Calculated properties

hydroxylated low-quartz SiO₂(0001) with 9.7 geminal Si-OH per nm², etch step (*O)2SiF2 + HF(g) + NH3(g) → (*O)SiF3 + *OH + NH3(g) (HF breaking the Si-O back bond, with NH3 as the proton's relay), 1.44 nm² cell by rev-vdW-DF2//r²SCAN+rVV10 (remark: r2SCAN+rVV10 missed its lab check on barriers; a barrierless path may exist; a higher saddle may lie on the way; the saddle covers only a later part of the step; the saddle covers only part of the step) → energy barrier of the back reaction from the adsorbed products 0.14 eV
alpha-Al₂O₃, molybdenum dopant on an aluminum site, net spin 1 μB at charge -2 and 0 μB at charge -3 by r2SCAN meta-GGA (remark: one charge would lose its carrier to a band; such values missed their lab check) → lattice relaxation energy in charge state -2, starting from the relaxed structure of charge state -3 1.08 eV, dimensionless Huang–Rhys coupling constant S for the defect relaxing in charge state -2 from its charge -3 geometry 14, effective harmonic phonon energy of the q = -2 potential energy curve in the -2/-3 configuration coordinate diagram 69 meV, lattice relaxation energy in charge state -3, starting from the relaxed structure of charge state -2 1.04 eV, dimensionless Huang–Rhys coupling constant S for the defect relaxing in charge state -3 from its charge -2 geometry 13, effective harmonic phonon energy of the q = -3 potential energy curve in the -2/-3 configuration coordinate diagram 67 meV
tetragonal (P4mm) BaTiO₃(001) sandwiched between short-circuited Pt(001) electrodes, 17 cation planes thick, ending in TiO2, fcc Pt strained to fit the film, abrupt single-domain model, with Sn in place of all the outermost cations at its top interface, polarized toward the top interface, at the interface that the polarization points away from by r²SCAN+rVV10 (remark: not checked against measurements) → density of atomic contacts across the interface between film-side O and electrode-side Pt 12.7 per nm², closest O(film)···Pt(electrode) contact 2.10 Å, ⟨d⟩ of O(film)–Pt(electrode) contacts 2.10 Å, density of atomic contacts across the interface between film-side Ti and electrode-side Pt 25.4 per nm², closest Ti(film)···Pt(electrode) contact 2.95 Å, ⟨d⟩ of Ti(film)–Pt(electrode) contacts 2.95 Å
F interstitial in amorphous Ga-Zn-O (Ga:Zn = 2:1) by HISS (remark: a learned potential made the glass; not checked against measurements; a lower hop is often missed; one hop doesn't show how mobile it is) → standard deviation across sites of the lowest single-hop activation energy of F, charge -1 0.42 eV
reaction Ru(acac)2(CO)2* → Ru(acac)(CO)2* + acac* on Al-terminated RuAl(100) precovered with 14.9 Al per nm², 1.61 nm² cell, acac: acetylacetonate by harmonic transition-state theory on rev-vdW-DF2 (remark: this method missed its lab check on clean surfaces' barriers; the program warned about an electronic state; an adsorbed state may be short-lived; the layer is metastable; DFT didn't follow the whole path; may be too fast, as any rise to the separated fragments isn't counted) → log10 of the forward rate constant in s⁻¹ at 200 °C 8.9, log10 of the forward rate constant in s⁻¹ at 300 °C 9.6, log10 of the forward rate constant in s⁻¹ at 400 °C 10.2
monoclinic HfO2 (P21/c), Ba on Hf's site next to Ta on Hf's site, net spin 1 μB at charge +2 and 0 μB at charge +1 by HISS (remark: the host itself traps this carrier about as well; this method missed its lab check) → E(2+/+) - E_VBM 1.01 eV, E_CBM - E(2+/+) 5.56 eV
reaction Cu(P(CH3)3)(Cp)* → Cu(cyclo[CCHCHCHCH])(P(CH3)3)* + H* on Al-terminated θ-CuAl2(001) precovered with 21.9 Cu per nm², 1.83 nm² cell by r²SCAN+rVV10//rev-vdW-DF2 (remark: the same calculation in rev-vdW-DF2 missed its lab check on clean surfaces' barriers; the layer has a lower arrangement that the search missed; the surface itself rearranges; the layer is metastable) → ETS − E(gas-phase reactant) -1.90 eV, ΔEa,app (covered − clean), with gas-phase reference states -1.11 eV
zinc-blende GaAs (F-43m), Te on As's site next to a vacancy of Ga, charge 0, spin 1, about C3v symmetry, nucleus: As with 3 Ga at 2.44 to 2.46 Å, with the most spin, mean of 3 alike by DD-PBE0 on HSE06 geometries (remark: the ground state is unsure; probably depends on the cell's size; the isotropic part lacks core polarization) → ⁷⁵As isotropic hfcc 142 MHz, ⁷⁵As anisotropic HFCC (A∥ − A_iso)/2 47.5 MHz
clean hexagonal La₂O₃(0001), ordered monolayer of the thiol C6H6S (R-SH → RS* + H*, R = phenyl, H* on a surface anion), 2.99 molecules per nm², 2 per cell by BEEF-vdW on rev-vdW-DF2 geometries (remark: this kind of calculation missed its lab check; such changes were mostly too negative; includes a rearrangement of the surface) → work function change upon coating (vacuum level shift, no band bending) 0.33 eV
an extra Sn atom in hydrogenated amorphous carbon (a-C:H) with 36% H, charge 0, mean over cells' lowest sites by r2SCAN meta-GGA (remark: not checked against measurements; the glass is a bond-switching model) → solution energy referenced to bulk Sn 1.50 eV, solution energy with a gas-phase Sn atom as reference -1.63 eV
Ti on Ru's site in amorphous Ru46W28N26, mean over sites by PBEsol on r²SCAN geometries (remark: not checked against measurements; a learned potential made the glass; only 2 sites gave a value) → formation energy of the substitutional atom, bulk Ti and Ru references -1.97 eV
amorphous In-Zn-O with In:Zn = 1:3, O atom (bonded to 1 In and 3 Zn at 1.91 to 2.17 Å), defect-free, quenched sample 7 by LAK on r²SCAN geometries (remark: such values missed their lab check; a learned potential made the glass) → oxygen-17 quadrupolar coupling C_Q 1.79 MHz
Zr (P63/mmc), Be migration by the interstitial mechanism by r2SCAN meta-GGA → Be magnetic moment in the lowest-energy configuration 0 μ_B, defect relaxation volume in the ground state 11.4 Å^3, nearest beryllium-zirconium separation in the lowest-energy state 2.39 Å
Ni (Fm-3m), in tension along [111], other stresses relaxed by GGA-PBEsol → lowest phonon frequency at 12.5% tensile strain (small-supercell wavevectors, translational modes excluded, negative if imaginary) 1.36 THz
a free-standing (001) film of 6 cation layers cut from monoclinic (P21/c) HfO2, 2×1 cell, bare, doped with 1 Zr for Hf per 53 Å² cell, dopants in the outermost cation layer by one-shot HSE06 on r²SCAN+rVV10 orbitals and geometries (remark: not checked against measurements) → solution energy (taking up monoclinic ZrO2 and giving off monoclinic HfO2) -0.135 eV per Zr
gas-phase abstraction Rh(C2H4)2(acac) + NH2 → Rh(CH3C(O)CHC(CH2)O)(C2H4)2 + NH3, acac: acetylacetonate by transition-state theory with Eckart tunneling on PBE0-D3(BJ)//ωB97X-D3(BJ) (remark: not checked against measurements) → decadic logarithm of the reaction rate constant in cm³ per molecule per second at 100 °C in the high-pressure limit -14.2, decadic logarithm of the reaction rate constant in cm³ per molecule per second at 200 °C in the high-pressure limit -14.0, decadic logarithm of the reaction rate constant in cm³ per molecule per second at 300 °C in the high-pressure limit -13.8, decadic logarithm of the reaction rate constant in cm³ per molecule per second at 400 °C in the high-pressure limit -13.7
elementary step CHCHCHCC* → C₂H₂* + CHCC* on HfN(100) with mixed Hf/N termination by rev-vdW-DF2 → carbon–carbon distance in the transition structure (bond being broken) 2.08 Å, rigid-slab imaginary frequency at the first-order saddle point, given as a positive number 280 cm⁻¹, net atomic Bader charges summed over the adsorbate in the transition state -2.48 e, ΔZPE‡ (forward) -0.10 eV
amorphous In-Zn-O with In:Zn = 1:2, In atom (with a share of the trapped electrons; neighbours O at 2.11, 2.25 and 2.30 Å; nearest metal Zn at 2.88 Å; 2.44 Å from the defect) at interstitial H (charge -1; as a hydroxyl; nearest metals Zn at 2.3 Å, In at 2.4 Å, Zn at 2.5 Å, Zn at 2.6 Å and In at 3.1 Å) by HSE06 on r²SCAN geometries (remark: such values missed their lab check, which had only other elements; a learned potential made the glass; it may ionize in a larger cell; metals trap two of the electrons, and in HSE06 such forms are almost never as stable as charge +1; includes a lasting rearrangement of the glass) → nuclear quadrupole interaction constant C_Q(¹¹⁵In) -286 MHz, electric field gradient asymmetry parameter 0.58
HfSiO4 (I41/amd), Ti on Hf's site next to Y on Hf's site, charge 0, spin 1/2, about C1 symmetry, nucleus: O with 1 Si at 1.67 Å, 1 Ti at 2.18 Å and 1 Y at 2.33 Å, with the most spin by HSE06 hybrid DFT → smallest-magnitude principal value of the ¹⁷O hyperfine tensor 12.5 MHz, ¹⁷O A-tensor eigenvalue of intermediate magnitude 16.2 MHz, largest-magnitude principal value of the ¹⁷O hyperfine tensor -234 MHz, core contribution to the ¹⁷O Fermi contact term 70.3 MHz
Ir(100) + 10.2 Br/nm² (adsorbed on the bare surface), removal of one surface atom as IrBr(g), 1.18 nm² cell by r²SCAN+rVV10 (remark: not checked against measurements; an upper bound) → lowest-energy removal cost among the sites examined, any ligands taken off the surface 6.89 eV
AlRh (Pm3̄m), Ti randomly substituted for Al, 11.8 per 100 lattice sites, or 24% of the Al sites by GGA-PBEsol → electronic density of states at the Fermi energy, N(EF) 0.57 states/(eV atom)
NiF₂(110), reaction Ni(Me2amd)* + F* + H(Me2amd)(g) → Ni(Me2amd)2* + HF(g) (Me2amd = N,N'-dimethylacetamidinate) at a top Ni atom (originally bonded to 5 F), 1.20 nm² cell by RPBE//r²SCAN+rVV10 (remark: not checked against measurements; crowded by its periodic images) → ligand-uptake reaction energy 2.19 eV
4H-SiC, pair made of silicon on the carbon site and a nitrogen interstitial, in its lowest form at each charge by HSE06 hybrid DFT (remark: the pair may not be bound; not checked against measurements) → formation enthalpy change ΔHf of the defect (q = -1, EF = E_VBM) at -1.5% hydrostatic volumetric strain 568 meV, formation enthalpy change ΔHf of the defect (q = -1, EF = E_VBM) at +1.5% hydrostatic volumetric strain -554 meV, ΔE_form (-2% biaxial strain, (001) plane, q = -1, EF at VBM) 1404 meV, ΔE_form (+2% biaxial strain, (001) plane, q = -1, EF at VBM) -1547 meV, formation energy at -1% strain under [100] uniaxial stress relative to the unstrained crystal, charge state -1, energetically most favourable orientation, Fermi level at the valence band maximum 148 meV, formation energy at +1% strain under [100] uniaxial stress relative to the unstrained crystal, charge state -1, energetically most favourable orientation, Fermi level at the valence band maximum -411 meV
bulk crystalline YF₃ (Pnma), etch reaction YF3(s) + 3 HI(g) → YI3(g) + 3 HF(g) by HSE06-D3(BJ)//r²SCAN+rVV10 (remark: only r2SCAN+rVV10 has a lab check's verdict) → overall reaction energy, normalised to the number of atoms removed 4.47 eV
In₂O₃ (amorphous), O atom (of a hydroxyl; neighbours In at 2.12 Å (which has 5 O), In at 2.19 Å (6 O); H at 0.988 Å; 0.99 Å from the defect) at interstitial H (charge +1; as a hydroxyl; nearest metals In at 2.5 Å, In at 2.6 Å, In at 2.7 Å, In at 2.8 Å and In at 3.0 Å), 1 eV broadening, energy scale calibrated to ZnO's measured peak by r²SCAN with half a core hole (remark: such values missed their lab check; a learned potential made the glass) → O K-edge absorption onset at a cross section of 0.25 Mb 532.88 eV, E_centroid (O K-edge XAS, 528–548 eV) 539.97 eV, energy of the 1st of 2 peaks in the oxygen K-edge X-ray absorption spectrum 534.4 eV, hν at the 2nd of 2 O K-edge absorption maxima 541.1 eV
clean Pt(111), ordered monolayer of the phosphonic acid C11H26NO3P (R-PO(OH)2 → RPO3H* + ½ H2, R = 11-aminoundecyl), 4.28 molecules per nm², 2 per cell by rev-vdW-DF2 → count of tail torsion angles in the gauche state 0 per cell, average number of molecule–surface bonds 2 per molecule, average length of the bonds between the molecule's oxygen and surface platinum 2.16 Å
GaSb:Hg (F-43m, N_Hg = 5.5×10²⁰ cm⁻³, 3.12% of Ga sites), periodic array of neutral dopants, at the undoped r2SCAN+rVV10 lattice, no spin-orbit coupling by r2SCAN meta-GGA (remark: not checked against measurements) → zone-folding-corrected Fermi velocity ratio vF(doped)/vF(undoped band) 0.99, spectral weight of the unfolded band at the Fermi surface 87 %, Hg-derived fraction of the band at the Fermi level EF 3.1 %, wavefunction weight of the undoped band on the replaced atom at kF 0.7 %
2H-MoTe₂:Se (P63/mmc, [Se] = 2.6×10²⁰ cm⁻³, 1% of Te sites), bulk layered crystal, periodic array of neutral dopants, at the undoped r2SCAN+rVV10 lattice, no spin-orbit coupling by LAK on r²SCAN+rVV10 geometries (remark: not checked against measurements) → ratio of free-carrier concentration in the host bands to dopant concentration 0.00
corundum-type Ga₂O₃, selenium dopant on an oxygen site by r²SCAN with HSE06 band edges (remark: such peaks were too low in GaN) → free-to-bound emission peak (radiative electron capture, initial q = +1) 1.79 eV
zircon-type ZrSiO₄, pair made of a fluorine dopant on an oxygen site and an oxygen monovacancy, charge -2, spin 1/2, about Cs symmetry, nucleus: Zr with 6 O at 2.11 to 2.33 Å and 1 F at 2.26 Å, 3.38 Å from the atom with the most spin by r²SCAN on HSE06 geometries (remark: hardly checked against measurements for such a metal; much of the isotropic part may be the PAW potential's error; the isotropic part is numerically unsure by about 3 MHz; the orbital term is left out, and may be large; the isotropic part lacks core polarization; in a test radical the isotropic part was over 25% off the all-electron value) → ⁹¹Zr Fermi contact term A_iso 13.9 MHz
α-quartz GeO₂, cerium dopant on a germanium site by DD-RSH-CAM (remark: less sure for a partly filled d or f shell; the carriers may be the host's own; a charge may not be stable; the host's gap may be too wide; not checked against measurements) → E(2+/+) - E_VBM 1.60 eV, E_CBM - E(2+/+) 6.78 eV
amorphous 2:3:1 indium-gallium-zinc oxide, Zn atom (neighbours O at 1.90, 1.92, 2.01 and 2.08 Å; nearest metal Ga at 3.01 Å; 2.35 Å from the defect) at an O vacancy (charge +2; the missing O was bonded to 2 In, 1 Ga and 1 Zn; nearest metals In at 2.3 Å, Zn at 2.3 Å, In at 2.9 Å, Ga at 2.9 Å and Ga at 3.4 Å) by r2SCAN meta-GGA (remark: not checked against measurements; a learned potential made the glass; without the cell's charged background, about 0.2 eV higher per unit of positive charge; with the core hole its sign may differ) → initial-state Zn 1s core-level binding energy shift relative to the Zn average in the defect-free film 0.05 eV, initial-state Zn 1s core-level shift (CLS) from the same atom's binding energy in the pristine structure 0.50 eV